Q: What does r2SCAN+D4 give for germanium arsenide (GeAs) (space group P3m1, trigonal)?
A: The calculated E_g (freestanding monolayer) is 1.14 eV.